compound, symmetry, case, theory, remark, result
ordered ZnS0.2Te0.8, "Imm2, no. 44", -, evGW@r2SCAN, -, calculated energy band gap 2.5 eV
ordered Mg0.25Hg0.75S0.5Se0.5, "R3m, no. 160", (0001) plane strained biaxially by +2%, hybrid DFT (HSE06), -, calculated energy band gap 0.5 eV
Sc2MnCuC, "P4/mmm, no. 123", -, HSE03, not the ground state, calculated energy band gap 0.0 eV
Nb2Pt3, "Immm, no. 71", -, DFT (PBEsol), -, heat of formation -0.7 eV atom⁻¹
ZnInGaSe3Te, "P1, no. 1", +1.2% uniaxial deformation along [100], hybrid DFT (HSE06), -, calculated energy band gap 2.0 eV
VWB4, "Pmmm, no. 47", -2% uniaxial deformation along [100], PET-MAD-S 1.6 (machine-learned potential), -, V/N 8 Å^3/atom
Fe4CoNi2, Fmm2, +2% biaxial strain in the (001) plane, PBEsol+DMFT, -, calculated energy band gap 0.0 eV
LaCuAuGe2, I-4m2, -, DFT (PBEsol), -, V/N 19 Å^3/atom
Os2Co3Ge, "P-3m1, no. 164", -, SCAN, doubtful, V/N 12 Å^3/atom
TiRuAl3, "P3m1, no. 156", -, DFT (LDA), -, calculated energy band gap 0.0 eV
Lu2SnO, "P4/nmm, no. 129", +3% uniaxial deformation along [110], DFT (r2SCAN), -, strain averaged over the two transverse directions -0.440 %
RbCoS2, "R-3m, no. 166", -, PET-OMat-S (machine-learned potential), -, bulk modulus K 62 GPa
ordered In0.8Al0.2P0.8As0.2, "I-4m2, no. 119", -, DFT (r2SCAN), -, me* 0.10 mₑ
GaSc2N3, "Amm2, no. 38", -, hybrid DFT (HSE06), -, "calculated direct gap Eg,dir 2.202 eV"
Y4BiSb3, "Cmmm, no. 65", -, DFT (LDA), -, density of states within about 0.2 eV of the Fermi energy 0.147 states/eV per atom
MnGa2Al6, "P-62m, no. 189", +2% uniaxial deformation along [0001], hybrid DFT (HSE06), -, calculated energy band gap 0.0 eV